First-principles data

[r2SCAN+rVV10] (001)-oriented polar orthorhombic HfO2 (space group Pca2_1) between short-circuited (110)-oriented tungsten electrodes, 8 cation planes thick, bcc W strained to fit the film, abrupt single-domain model, polarization counted from cubic fluorite, polarized from bottom to top, with one O moved from the film's outermost layer into the electrode at the top interface, one per 79 Å², neutral cell, planes counted from the interface that the polarization points away from (remark: not checked against measurements): Fermi-level density of states of cation layer 1 = 0.093 per eV per cation, Fermi-level density of states of cation layer 2 = 0.0049 per eV per cation, Fermi-level density of states of cation layer 3 = 0.00025 per eV per cation, Fermi-level density of states of cation layer 4 = 1.8e-05 per eV per cation, Fermi-level density of states of cation layer 5 = 4.4e-05 per eV per cation, Fermi-level density of states of cation layer 6 = 0.00067 per eV per cation
[ωB97M-V//ωB97X-D3(BJ)] gas-phase dissociation WOCl4(py)⁻ → WOCl3(py)⁻ + Cl, py: pyridine (remark: not checked against measurements; far from the other functionals): dissociation energy at 0 K = 3.85 eV
[rev-vdW-DF2//r2SCAN+rVV10] α-cristobalite SiO2(101) with 4.9 single silanols per nm², etch step (*O)3Si(CH3) + Cl(g) → (*O)3Si(CH2•) + HCl(g) (Cl• taking H), 1.63 nm² cell (remark: not checked against measurements; the product is barely a minimum; without the halogen atom's spin-orbit coupling): reaction energy from separated reactants to adsorbed products = -0.31 eV
[DD-PBE0 on HSE06 geometries] m-HfO2, Nb on the Hf site adjacent to Y on the Hf site (Nb(Hf)–Y(Hf)), charge -1, spin 1/2, about C1 symmetry, nucleus: Nb with 7 O at 2.00 to 2.26 Å, part of the defect and with the most spin (remark: transition-metal guests' couplings missed their lab check; much of the isotropic part may be the PAW potential's error; the PAW potential put a test molecule's isotropic part far off; the orbital term is left out, and may be large): ⁹³Nb Fermi contact hyperfine coupling a_iso = -244 MHz
[r²SCAN] tetragonal AlTiN2 in I41/amd, no. 141, I bound to the Ti vacancy, I next to 6 N and 3 Ti, one Al atom moved from its own site to a site of Ti, including the vacancy's formation, I taken from HI with release of H2, removed Ti referred to the pure element (remark: not checked against measurements): solution energy E_sol excluding zero-point energy = 12.74 eV, solution energy E_sol including zero-point energy = 12.77 eV
[rev-vdW-DF2] the reaction CHC(O)O* → CO2* + CH* on Pt(111): C–C distance at the transition state (breaking bond) = 1.95 Å, magnitude of the imaginary frequency at the transition state in the rigid-slab approximation = 582 cm⁻¹, q_Bader(ads) at the TS = -0.46 e, ZPE correction to the forward barrier = -0.09 eV
[ωB97M-V/SMD//B3LYP-D4] aqueous oxidation of the Si-H bond of Si(SiH3)2(OH)-H (a cluster model of silicon) by H2O2 with HF, microsolvated by 3 additional waters, 1 M etchant with its components preassociated, oxidation via a stepwise route (remark: this method missed its lab check): gas-phase electronic contribution to the activation free energy at 25 °C = 100.7 kJ mol⁻¹, implicit solvation contribution to the free energy barrier at 25 °C = -29.7 kJ mol⁻¹, ΔZPVE term in ΔG‡ (25 °C) = -7.2 kJ mol⁻¹, ΔH_therm contribution to ΔG‡(25 °C) = -0.2 kJ mol⁻¹, −TΔS contribution to ΔG‡ at 25 °C = 51.7 kJ mol⁻¹
[HSE06 on r2SCAN+rVV10 geometries] gadolinium-doped HfO2, antipolar orthorhombic phase (Pbca), 6.25% of cation sites doped, 1.56% of oxygen sites vacant as compensation, epitaxially strained to the (111) plane of the polar phase at +1% biaxial strain, in its own lowest-energy orientation, single Hf30Gd2O63 SQS (remark: not checked against measurements): total energy difference with respect to the Pca2_1 ferroelectric film = -10.1 meV per formula unit
[r2SCAN ΔSCF on r2SCAN+rVV10 geometries] pristine GaN (10-10) facet, C atom (bonded to O and 2 C) of intact adsorbed hexafluoroacetylacetone (enol), adsorbed at an areal density of 1.01/nm² (remark: its lab check passed, but had no case like this; at best metastable, as a reacted form is lower; less sure, as electrons probably drifted into a level that the hole pulls down): C 1s binding energy (referenced to the vacuum level of the adsorbate-free surface, calibrated to one measured line) = 292.06 eV
[ωB97M-V/SMD//B3LYP-D4] third transition state in the aqueous cleavage of the Si-H bond of SiH3-H by OH⁻ with N(CH3)4⁺, 3 further explicit waters, etchant at 1 mol/L, its parts already together, associative path; at this point: H transfer: intrinsic atomic orbital (IAO) charge on the Si center = 1.01 e, partial charge on the leaving hydrogen from intrinsic atomic orbital analysis = -0.45 e
[HSE06 ΔSCF on r2SCAN+rVV10 geometries] F/Si(100)-(2×1) (1 ML, one F per dimer atom), C atom (in CF2; bonded to 2 F, and to 2 Si of the surface) of reacted CF2 (inserted into a surface Si-Si bond), adsorbed at an areal density of 0.85/nm² (remark: not checked against measurements; other products may be lower): C 1s XPS peak shift in binding energy, referenced to C with 2 bonded F neighbours in CF2 vapour = -4.73 eV
[r²SCAN] amorphous oxide with a metal composition of In:Ga:Zn = 1:4:1, In atom (bonded to 5 O; 3.44 Å from the defect) at an O vacancy (charge +2; the missing O was bonded to 2 Ga and 1 Zn; nearest metals Ga at 2.0 Å, Ga at 2.3 Å, Ga at 2.6 Å, Zn at 2.7 Å and In at 3.4 Å) (remark: not checked against measurements; a learned potential made the glass; includes a lasting rearrangement of the glass; without the cell's charged background, about 0.2 eV higher per unit of positive charge; with the core hole its sign may differ): In 1s XPS binding energy shift (initial-state approximation) referenced to the mean of all In sites in the defect-free film = 0.33 eV, In 1s BE shift (initial state only, same atom, defective minus pristine) = 0.15 eV
[r2SCAN+rVV10] clean tantalum (110) surface, reaction F* + SiF3* → SiF4 (ligand's removal by a reducing agent's fragment; following SiF4 → SiF3* + F*; the grafted Si is bonded to three Ta of the surface), slab model with a 1.23 nm² lateral cell (remark: not checked against measurements; other bonds change too): overall reaction energy, products separated = 2.32 eV, ΔEr to the adsorbed product state, prior to desorption = 0.12 eV, desorption energy of the gaseous product = 2.19 eV
[HSE06 on r2SCAN geometries] indium gallium oxide (amorphous, 2 In per 1 Ga), In atom (bonded to 5 O; 3.49 Å from the defect) at an O vacancy holding one H (charge -1; as H on metal; the missing O was bonded to 2 In and 1 Ga; nearest metals Ga at 1.6 Å, In at 1.9 Å, In at 2.4 Å, In at 3.1 Å and Ga at 3.1 Å) (remark: such values missed their lab check, which had only other elements; a learned potential made the glass; metals trap two of the electrons, and in HSE06 such forms are almost never as stable as charge +1): nuclear quadrupole interaction constant C_Q(¹¹⁵In) = 233 MHz
[r²SCAN] IrO2 in P42/mnm, Cl trapped at a vacancy of O, Cl next to 3 Ir and 5 O, including the vacancy's formation, Cl taken from HCl with release of H2, removed O referred to the pure element (remark: not checked against measurements): solution energy E_sol excluding zero-point energy = 4.04 eV, solution energy E_sol including zero-point energy = 4.07 eV
[r2SCAN+rVV10] β-Si3N4(10-10) (NH2: 4.5 nm⁻², NH: 4.5 nm⁻²), band of the N-H stretch of hydrogen-bonded NH2 bonded to Hf and Si (one mode per cell) at the reacting site after the step N-H* + HfCl4 → N-HfCl3* + HCl, computational cell 1.3 nm² in area (remark: such values missed their lab check in r2SCAN+rVV10; the product may have lower forms): harmonic vibrational frequency = 3018 cm⁻¹, harmonic frequency ω of the deuterated analog (D for H) = 2202 cm⁻¹
[RPBE-D3//r2SCAN+rVV10] SiH2(NEt2)2 adsorbed on fluorinated β-Ga2O3(010), with 2.9 terminal F and 8.7 bridging F per nm², undissociated, 0.49 molecules/nm² (remark: not checked against measurements; the surface is metastable, as it has a lower form): energy of adsorption, negative when adsorption is favorable = -1.56 eV
[DD-RSH-CAM] cubic SrTiO3 in Pm-3m, interstitial Pt (remark: a lower state may be missing; a further charge may be stable; this method missed its lab check): upper limit of the stable charge-state range = 4 e, lowest value of q among the stable charge states = 0.00 e
[r2SCAN+rVV10] a shorted capacitor of polar (Pca21) Hf0.5Zr0.5O2 (111) between Pt(111) electrodes, 6 cation planes thick, ordered alloy, fcc Pt strained to fit the film, abrupt single-domain model, polarization counted from cubic fluorite, with Si in place of all the outermost cations at its top interface (remark: not checked against measurements; an electrode reconstructed; an energy is sensitive to the k-mesh): energy difference between polarization states (up minus down) = 0.65 J/m²
[optB86b-vdW on r2SCAN geometries] orthorhombic ZrSi2 in Cmcm, no. 63, Ga on the Zr site (Ga(Zr)) (remark: not checked against measurements): Ga impurity formation energy, referenced to bulk Ga and bulk Zr = 4.24 eV
[HSE] MgO in Fm-3m, Tc on Mg's site, net spin 2 μB at charge +3 and 3 μB at charge +2 (remark: the carrier changes its orbital on the way; such barriers missed their lab check, and real ones can be far lower): classical thermal barrier for hole capture from the 1D configuration-coordinate model, starting charge state +2 = 0.20 eV, Marcus barrier for hole capture in charge state +2 = 0.20 eV
[ωB97X-D3(BJ)] the transition state of the gas-phase ligand exchange MoH2(EtCp)2 + AlH3 → MoH3(EtCp) + AlH2(EtCp), triplet path: absolute frequency of the imaginary mode = 138 cm⁻¹, internuclear distance R(Mo–Al) of the additional bond between the two reactant fragments = 2.70 Å, order of the additional molybdenum-aluminum bond between the two reacting species from Mayer analysis = 0.48, internuclear distance R(H–Al) of the additional bond between the two reactant fragments = 1.77 Å, order of the additional hydrogen-aluminum bond between the two reacting species from Mayer analysis = 0.44, Hirshfeld charge of the first reactant fragment = 0.13 e
[r2SCAN+rVV10//rev-vdW-DF2] reaction Zr(N(CH3)2)2(Cp)* → Zr(N(CH3)2)(Cp)* + N(CH3)2* on Al-terminated D023-ZrAl3(110) (remark: the same calculation in rev-vdW-DF2 missed its lab check): forward barrier Ea,fwd, referenced to the adsorbed reactant = 0.94 eV
[HSE06 ΔSCF on r2SCAN geometries] monoclinic ZrO2 in P21/c, no. 14, Nb on the Zr site adjacent to an O interstitial (Nb(Zr)–O(i)), charge -1, atom: O with 1 Nb at 2.01 Å, 2 Zr at 2.18 to 2.25 Å and 5 O at 2.30 to 2.59 Å, part of the defect (remark: such values missed their lab check): ΔEB(O 1s) relative to the perfect-crystal O site average = -0.85 eV
[HSE] ZrHfO4 in Pc, no. 7, La on the Hf site adjacent to Si on the Hf site (La(Hf)–Si(Hf)), polar orthorhombic phase, Hf and Zr in alternate (001) planes, charge 0, spin 1/2, about C1 symmetry, nucleus: Si with 4 O at 1.66 to 1.69 Å, part of the defect, 3.0 Å from the atom with the most spin (remark: a lower, rearranged state exists; the isotropic part lacks core polarization): ²⁹Si isotropic hyperfine coupling constant = 12.3 MHz, axial spin-dipolar term b of the ²⁹Si A-tensor (A∥ = a_iso + 2b) = -0.42 MHz
[ωB97M-V//ωB97X-D3(BJ)] gaseous Mg(OH)(dmap), name: (1-dimethylamino-2-propoxo)(hydroxo)magnesium (remark: not checked against measurements; the ion is at best metastable): anion VDE = 0.39 eV
[r²SCAN] hexagonal SiC in P63mc, no. 186, Mg_Si at the C core of the vacancy-type Frank partial, 4H polytype, b = 1/4[0001], line direction ⟨11-20⟩, fault plane (0001), lowest-energy core found, one defect every 12.3 Å along the line (remark: this method missed its lab check in Si; the clean core has a lower form, which was corrected for; the core shifts or is rebuilt, so it depends on the defects' spacing): defect–dislocation binding energy at midgap EF, q = -1 at the core and q = -2 in the bulk, positive for attraction = 2.43 eV, binding energy to the dislocation in charge state +1 (positive = attractive) = 4.43 eV, binding energy to the dislocation in charge state 0 (positive = attractive) = 3.58 eV, binding energy to the dislocation in charge state -1 (positive = attractive) = 2.84 eV, binding energy to the dislocation in charge state -2 (positive = attractive) = 1.99 eV
[rev-vdW-DF2] reaction HI* → H* + I* on Ru(0001) precovered with 1.3 dmpd per nm², 1.59 nm² cell, dmpd: 2,4-dimethylpentadienyl (remark: this method missed its lab check on clean surfaces' barriers; the saddle is mainly another motion than the bond's breaking): reverse activation energy relative to the separately adsorbed products = 2.50 eV
[DD-PBE0 on HSE06 geometries] rutile SnO2 in P42/mnm, Cr on Sn's site, charge 0, spin 1, about D2h symmetry, nucleus: O with 1 Cr at 1.96 Å and 2 Sn at 2.08 Å, 1.96 Å from the atom with the most spin, mean of 4 alike: a_iso(¹⁷O) = 2.46 MHz, A_dip(¹⁷O) (A∥ = A_iso + 2A_dip) = 1.80 MHz, ¹⁷O quadrupole coupling constant = 5.96 MHz, spin density integrated over the atom's Voronoi cell = 0.001 electrons
[r²SCAN] amorphous Ga-Zn oxide (Ga:Zn = 2:1), O atom (bonded to 3 Ga; 2.85 Å from the defect) at interstitial H (charge +1; as a hydroxyl; nearest metals Zn at 2.3 Å, Ga at 2.4 Å, Zn at 2.5 Å, Ga at 2.7 Å and Ga at 3.2 Å) (remark: not checked against measurements; a learned potential made the glass; includes a lasting rearrangement of the glass; without the cell's charged background, about 0.2 eV higher per unit of positive charge; with the core hole its sign may differ): O 1s XPS binding energy shift (initial-state approximation) referenced to the mean of all O sites in the defect-free film = 0.56 eV, O 1s BE shift (initial state only, same atom, defective minus pristine) = -0.01 eV
[HSE] cubic Y2O3 in Ia-3, no. 206, Al on the Y site adjacent to a H interstitial (Al(Y)–H(i)), charge +2, spin 1/2, on the Y site with 6 O at a mean 2.28 Å, about C1 symmetry, nucleus: O with 3 Y at 2.25 to 2.35 Å, with the most spin: Np↑ − Np↓ in the atom's PAW sphere = 0.669 electrons
[DD-RSH-CAM] 2H-MoS2 in P63/mmc, Ce on Mo's site (remark: not checked against measurements): ZPL (h⁺ capture at q = -2) = 0.69 eV, structural relaxation energy after a defect of charge -2 captures a hole = 0.03 eV, emission peak energy for radiative hole capture in charge state -2 = 0.67 eV, PL band width W(300 K) for hole capture by the -2 state = 0.08 eV